Simulation summary

Formula  Symmetry  Method  Result
MoGeC2  P3m1  MACE-MPA-0 (machine-learned potential)  formation enthalpy 0.4 eV per atom
Sc2LaNO2  P-3m1  HISS  lowest optical phonon frequency at Γ (imaginary shown as negative) 131.6 1/cm